First-principles data

* C_i near the interface of nitrided SiO2 with polar-face 4H-SiC, 2.2 Å into the amorphous SiO2 from interface 2, the C face, (000-1), of 4H-SiC against nitrided SiO2, bonded to 1 O + 1 Si at charge +2, bonded to 1 O + 2 Si at charge -2: r2SCAN meta-GGA (remark: one site in one model; shallow levels aren't counted; includes a wider rearrangement of the stack) lowest-formation-energy charge state with the Fermi level at the valence band edge of 4H-SiC 2 e, stable charge state at the CBM of 4H-SiC 0.00 e